Simulation summary

r²SCAN predicts that silicon substituting for nitrogen in w-AlN (remark: the spin is unsure) has an unpaired electron count at charge +5 of 0.0, an unpaired electron count at charge +3 of 2, an unpaired electron count at charge +1 of 2, an unpaired electron count at charge 0 of 1, an unpaired electron count at charge -1 of 0.0 and an on-site magnetic moment of Si in the +3 charge state, integrated over the PAW sphere of 0.44 μB.

r²SCAN+rVV10 gives molybdenum substituting for aluminum in ordered In0.75Al0.25As (P-43m) (an ordered alloy) (remark: the spin is unsure) an unpaired electron count at charge +1 of 2 and an on-site magnetic moment of Mo in the +1 charge state, integrated over the PAW sphere of 1.64 μB.

r²SCAN predicts that carbon substituting for oxygen in o-HfO2 (Pca2_1) (on the 4a site with 4 Hf + 3 O neighbours at a mean 2.33 Å) has an unpaired electron count at charge -1 of 1 and an unpaired electron count at charge -2 of 0.0.

r²SCAN predicts that zirconium substituting for lithium in ferroelectric LiNbO3 (remark: the spin is unsure) has an unpaired electron count at charge +3 of 0.0 and an unpaired electron count at charge +2 of 1.

r²SCAN predicts that boron in an interstitial position in beta-SiC (remark: the spin is unsure; a lower state may be missing) has an unpaired electron count at charge +3 of 0.0, an unpaired electron count at charge +2 of 1, an unpaired electron count at charge +1 of 0.0 and an on-site magnetic moment of B in the +2 charge state, integrated over the PAW sphere of 0.27 μB.

r²SCAN gives Ag on In's site in ZnInGaO4 (R3m) (remark: the spin is unsure) an unpaired electron count at charge +2 of 0.0, an unpaired electron count at charge +1 of 1, an unpaired electron count at charge 0 of 2, an unpaired electron count at charge -1 of 1, an unpaired electron count at charge -2 of 0.0 and an on-site magnetic moment of Ag in the +1 charge state, integrated over the PAW sphere of 0.29 μB.

r²SCAN+rVV10 predicts that yttrium substituting for molybdenum in rhombohedral MoS2 has an unpaired electron count at charge -1 of 0.0, an unpaired electron count at charge -2 of 1, an unpaired electron count at charge -3 of 0.0 and an on-site magnetic moment of Y in the -2 charge state, integrated over the PAW sphere of 0.06 μB.

r²SCAN predicts that carbon substituting for aluminum in ordered In0.125Al0.875N (Cm) (an ordered alloy, on the 4b site with 4 N neighbours at a mean 1.89 Å) has an unpaired electron count at charge +1 of 0.0, an unpaired electron count at charge 0 of 1, an unpaired electron count at charge -1 of 0.0 and an on-site magnetic moment of C in the 0 charge state, integrated over the PAW sphere of 0.43 μB.

r²SCAN gives H on O's site in tetragonal BaTiO3 (P4mm) (on the 1b site with 2 Ti neighbours at a mean 2.05 Å) (remark: the perfect host is probably unstable at 0 K) an unpaired electron count at charge +1 of 0.0 and an unpaired electron count at charge 0 of 1.

r²SCAN predicts that magnesium in an interstitial position in rutile (TiO2) (remark: a lower state may be missing) has an unpaired electron count at charge +2 of 0.0 and an unpaired electron count at charge +1 of 1.

r²SCAN gives nitrogen in an interstitial position in α-quartz SiO2 (P3_221) (remark: the spin is unsure; a lower state may be missing) an unpaired electron count at charge +3 of 0.0, an unpaired electron count at charge +2 of 1, an unpaired electron count at charge +1 of 0.0, an unpaired electron count at charge 0 of 1, an unpaired electron count at charge -1 of 0.0 and an unpaired electron count at charge -3 of 0.0.

r²SCAN predicts that nickel in an interstitial position in cubic CaF2 (remark: a lower state may be missing) has an unpaired electron count at charge +3 of 3, an unpaired electron count at charge +2 of 2, an unpaired electron count at charge +1 of 1, an unpaired electron count at charge 0 of 0.0, an unpaired electron count at charge -2 of 0.0 and an on-site magnetic moment of Ni in the +3 charge state, integrated over the PAW sphere of 2.03 μB.

r²SCAN gives sodium substituting for silicon in sinoite (Si2ON2) an unpaired electron count at charge -2 of 1 and an unpaired electron count at charge -3 of 0.0.

r²SCAN+rVV10 gives silicon substituting for tungsten in 2H-WS2 (remark: the spin is unsure) an unpaired electron count at charge -1 of 1, an unpaired electron count at charge -2 of 0.0 and an on-site magnetic moment of Si in the -1 charge state, integrated over the PAW sphere of 0.01 μB.

r²SCAN gives tungsten substituting for gallium in zinc-blende GaAs (remark: the spin is unsure) an unpaired electron count at charge +1 of 2, an unpaired electron count at charge -1 of 0.0 and an on-site magnetic moment of W in the +1 charge state, integrated over the PAW sphere of 1.59 μB.

r²SCAN gives molybdenum substituting for zirconium in ZrO2 (P4_2/nmc) (remark: the spin is unsure) an unpaired electron count at charge +2 of 0.0, an unpaired electron count at charge +1 of 1, an unpaired electron count at charge 0 of 2, an unpaired electron count at charge -1 of 1, an on-site magnetic moment of Mo in the +1 charge state, integrated over the PAW sphere of 0.82 μB and an on-site magnetic moment of Mo in the 0 charge state, integrated over the PAW sphere of 1.70 μB.

r²SCAN predicts that arsenic in an interstitial position in ordered Ge0.25Si0.75 (P-4m2) (an ordered alloy) (remark: the spin is unsure; a lower state may be missing) has an unpaired electron count at charge +1 of 0.0, an unpaired electron count at charge 0 of 1, an unpaired electron count at charge -1 of 0.0 and an on-site magnetic moment of As in the 0 charge state, integrated over the PAW sphere of 0.23 μB.

r²SCAN gives interstitial Si in B-Ta2O5 (C2/c) (remark: a lower state may be missing) an unpaired electron count at charge +4 of 0.0 and an unpaired electron count at charge +3 of 1.

r²SCAN+rVV10 predicts that ruthenium in an interstitial position in As2Se3 (C2/m) (remark: a lower state may be missing; the spin is unsure; the guest may have taken a host atom's site) has an unpaired electron count at charge +3 of 1 and an on-site magnetic moment of Ru in the +3 charge state, integrated over the PAW sphere of 0.51 μB.

r²SCAN+rVV10 gives arsenic substituting for indium in zinc-blende InSb (F-43m) an unpaired electron count at charge 0 of 0.0.

r²SCAN+rVV10 predicts that palladium substituting for tungsten in 2H-WSe2 (remark: the spin is unsure) has an unpaired electron count at charge -1 of 1 and an on-site magnetic moment of Pd in the -1 charge state, integrated over the PAW sphere of 0.04 μB.

r²SCAN gives a substitutional tellurium impurity in diamond-cubic Ge (Fd-3m) an unpaired electron count at charge +2 of 0.0, an unpaired electron count at charge +1 of 1, an unpaired electron count at charge 0 of 0.0 and an on-site magnetic moment of Te in the +1 charge state, integrated over the PAW sphere of 0.08 μB.

r²SCAN+rVV10 predicts that gold substituting for indium in zinc-blende InAs (remark: the spin is unsure) has an unpaired electron count at charge -1 of 1 and an on-site magnetic moment of Au in the -1 charge state, integrated over the PAW sphere of 0.14 μB.

r²SCAN gives carbon in an interstitial position in MgO (Fm-3m) (remark: the spin is unsure; a lower state may be missing) an unpaired electron count at charge +4 of 0.0 and an unpaired electron count at charge +3 of 1.

r²SCAN+rVV10 predicts that carbon in an interstitial position in α-As2Te3 (remark: the spin is unsure; a lower state may be missing) has an unpaired electron count at charge +4 of 0.0, an unpaired electron count at charge +2 of 0.0, an unpaired electron count at charge +1 of 1, an unpaired electron count at charge 0 of 0.0 and an on-site magnetic moment of C in the +1 charge state, integrated over the PAW sphere of 0.21 μB.

r²SCAN predicts that titanium in an interstitial position in wurtzite ZnO (remark: the spin is unsure; a lower state may be missing) has an unpaired electron count at charge +4 of 0.0 and an unpaired electron count at charge +3 of 1.

r²SCAN predicts that arsenic substituting for aluminum in ordered Ga0.125Al0.875N (Cm) (an ordered alloy, on the 2a site with 4 N neighbours at a mean 1.90 Å) has an unpaired electron count at charge +2 of 0.0, an unpaired electron count at charge 0 of 0.0, an unpaired electron count at charge -1 of 1, an unpaired electron count at charge -2 of 0.0 and an on-site magnetic moment of As in the -1 charge state, integrated over the PAW sphere of 0.28 μB.

r²SCAN gives carbon substituting for nitrogen in beta-Si3N4 (on the 2c site with 3 Si neighbours at a mean 1.73 Å) an unpaired electron count at charge +1 of 0.0, an unpaired electron count at charge 0 of 1, an unpaired electron count at charge -1 of 0.0 and an on-site magnetic moment of C in the 0 charge state, integrated over the PAW sphere of 0.39 μB.

r²SCAN+rVV10 gives nickel substituting for boron in h-BN (P6_3/mmc) an unpaired electron count at charge -1 of 2, an unpaired electron count at charge -2 of 1, an on-site magnetic moment of Ni in the -1 charge state, integrated over the PAW sphere of 1.35 μB and an on-site magnetic moment of Ni in the -2 charge state, integrated over the PAW sphere of 0.84 μB.

r²SCAN predicts that rhodium substituting for aluminum in B3 AlAs (remark: the spin is unsure) has an unpaired electron count at charge +2 of 0.0 and an unpaired electron count at charge +1 of 1.

r²SCAN predicts that arsenic substituting for oxygen in zircon (ZrSiO4) has an unpaired electron count at charge +5 of 0.0, an unpaired electron count at charge +3 of 0.0, an unpaired electron count at charge +1 of 0.0, an unpaired electron count at charge 0 of 1, an unpaired electron count at charge -1 of 0.0 and an on-site magnetic moment of As in the 0 charge state, integrated over the PAW sphere of 0.39 μB.

r²SCAN+rVV10 gives calcium substituting for indium in zinc-blende InP (F-43m) an unpaired electron count at charge 0 of 1, an unpaired electron count at charge -1 of 0.0 and an on-site magnetic moment of Ca in the 0 charge state, integrated over the PAW sphere of 0.03 μB.